Computed values

At the r2SCAN level, Ca5InGa4 [P4/mmm] shows a bulk modulus B of 41 GPa.
According to r2SCAN + spin-orbit coupling, Ag2PdCl2F2 [Cmce] has a r²SCAN energy gap with spin-orbit interaction of 1.05 eV.